| Formula | Symmetry | experimental value | Theory | Result |
|---|---|---|---|---|
| Hf4GeSiC2 | P-6m2 | - | r²SCAN | calculated band gap with spin-orbit coupling 0.00 eV |
| ordered SrTe0.5S0.5 | P4/mmm | - | r2SCAN+rVV10 | volume 32.4 Å³/atom |
| C16H19ClO2S | P-1 | - | r2SCAN+rVV10 | distance to the next valence band 0.00 eV |
| NASICON-type KSn2(PO4)3 | - | - | r²SCAN | r2SCAN gap without the coupling 4.63 eV |
| platinum silicide Pt4Si | I4/m | - | r²SCAN | permittivity at 633 nm (ε1) -7.9; permittivity at 633 nm (ε2) 17 |
| CaNi2Ge2 | I4/mmm | - | r²SCAN | shear modulus 45.1 GPa; Young's modulus 117 GPa; Poisson ratio 0.30; density 6.15 g/cm³; hydrostatic bulk modulus 97.4 GPa; universal anisotropy index 0.37 |
| thallium magnesium vanadium oxide TlMgVO4 | F-43m | - | r2SCAN shifted to the HSE06 gap | refractive index at long wavelengths 1.80; electronic permittivity 3.22; refractive index at 589 nm 1.84; Abbe number 24; onset of direct absorption at 1 per μm 5.02 eV; calculated onset above band gap 0.00 eV |
| Fe2Ni8Sn | C2/m | - | r²SCAN | site moments (Fe) 3.11 μB |
| BaLa4Cr4TiO15 | C2/c | - | r2SCAN+U | hole mass (at 3° from the normal to the bc plane) 4.1 m_e; hole mass (at 3° from c) 11 m_e |
| uranium molybdenum oxide UMoO5 | Pcca | - | r2SCAN+U | nearest neighbours (Mo–O) 1.69 Å; nearest neighbours (U–O) 2.07 Å |
| molybdenum nickel silicide MoNiSi | P21/m | - | r²SCAN | nearest neighbours (Ni–Si) 2.26 Å; nearest neighbours (Mo–Si) 2.45 Å |
| Zr-Pd compound ZrPd3 | P63/mmc | - | r²SCAN | mean Bader charge (Zr) 1.81 e; mean Bader charge (Pd) -0.60 e |
| double perovskite NaBa2OsO6 | - | Curie temperature 6.8 K (double perovskite), Curie-Weiss temperature -10 K (double perovskite) | r²SCAN | Curie temperature 138 K; mean field temperature 216 K; Curie Weiss temperature 216 K; magnon bandwidth 183 meV |
| gadolinium scandium sulfide GdScS3 | Pnma | - | r²SCAN | Curie Weiss temperature -1.3 K |
| Sr-Au-Zn compound SrAu2Zn2 | I4/mmm | - | r²SCAN | mean Bader charge (Sr) 1.45 e; mean Bader charge (Au) -1.05 e; mean Bader charge (Zn) 0.32 e |
| Ni-Pd-Cu compound NiPd6Cu2 | Fmmm | - | r²SCAN | states at the Fermi level 0.62 per eV per atom |